First-principles data

| Formula | System | Functional | Defect formation enthalpy ΔHf [eV] |
|---|---|---|---|
| shandite-type Ni3In2S2 | neutral Va_{Ni} center, 28-atom cell, μi = μi(pure element) | DFT (PBE) | 0.7 |